First-principles data

| compound | case | method | remark | result |
|---|---|---|---|---|
| a-In–Ga–Zn–O with cation ratio In:Ga:Zn = 4:2:3 | Ga atom (bonded to 4 O; 3.63 Å from the defect) at an O vacancy holding one H (charge -1; as H on metal; the missing O was bonded to 2 In and 2 Zn; nearest metals In at 2.1 Å, Zn at 2.2 Å, Zn at 2.3 Å, In at 2.4 Å and In at 2.8 Å) | HSE06 on r2SCAN geometries | such values missed their lab check; a learned potential made the glass; it may ionize in a larger cell; metals trap two of the electrons, and in HSE06 such forms are almost never as stable as charge +1 | gallium-71 quadrupolar coupling C_Q 15.4 MHz |
| gas-phase electron-impact dissociative ionization e + IF2 → IF⁺ + F + 2e | - | CCSD(T)//ωB97X-D3(BJ) | not checked against measurements | 0 K thermochemical limit for the reaction 12.43 eV |